Calculated properties

gaseous BiS, name: bismuth monosulfide by binary-encounter-Bethe (BEB) theory on G0W0 levels//ωB97X-D3(BJ) (remark: not checked against measurements) → total EI cross section (8 eV) 0.124 Å², total EI cross section (10 eV) 0.662 Å², total EI cross section (12 eV) 2.06 Å², total EI cross section (15 eV) 4.02 Å², total EI cross section (20 eV) 6.35 Å², total EI cross section (30 eV) 8.88 Å²